First-principles data

* tantalum(IV) oxide (I4$_{1}$/a): RPBE//rev-vdW-DF2 (remark: not checked against measurements) ΔH$_{f}$(298 K) from Ta(s) and O$_{2}$(g, 1 bar), harmonic approximation -2.379 eV per atom
* amorphous mixed oxide of indium, gallium and zinc in the atomic proportions 1:3:6, O atom (of a hydroxyl; neighbours Ga at 1.91 Å (which has 5 O), In at 2.23 Å (6 O), Zn at 2.24 Å (6 O); H at 0.994 Å; 0.99 Å from the defect) at interstitial H (charge +1; as a hydroxyl; nearest metals Ga at 2.3 Å, Zn at 2.5 Å, In at 2.6 Å, In at 2.9 Å and Ga at 2.9 Å): r2SCAN ΔSCF (remark: a learned potential made the glass; without the cell's charged background, about 0.2 eV higher per unit of positive charge) core-electron binding energy shift ΔCEBE of O 1s from the O mean in the defect-free film 1.09 eV